Calculated properties

- trigonal PbHg2ZnTe4 (No. 156): LDA formation energy -0.15 eV per atom
- monoclinic Y3H3I2ClBr3 (No. 8): PET-OMat-S+D3(BJ) (machine-learned potential) formation energy -1.74 eV per atom
- monoclinic Ti4MoWAl6 (No. 12): r2SCAN-L formation energy -0.35 eV per atom
- tetragonal Ba2RuRhGe2 (No. 115): LDA formation energy -0.61 eV per atom
- CdSn2Te2Se (C2): vdW-DF3-opt2 (remark: doubtful: it includes the strain energy of another functional's geometry) formation energy -0.34 eV per atom
- orthorhombic NbW2MoC4 (No. 35): r2SCAN formation energy -0.23 eV per atom
- monoclinic Cs2SrPb2Se4 (No. 12): HSE06 formation energy -1.19 eV per atom
- hexagonal KAlPH (No. 186): optPBE-vdW formation energy -0.61 eV per atom